Simulation summary

titanium aluminum nitride (TiAlN) (I-4m2), Cr_Ti, 1 out of 10 by DFT-r2SCAN → substitutional energy 1.04 eV
vanadium iron aluminum silicide (VFe4AlSi2) (R-3m), Ta_V, 1 out of 4 by DFT (LDA) (remark: doubtful: it includes the strain energy of another functional's geometry) → substitutional energy 0.58 eV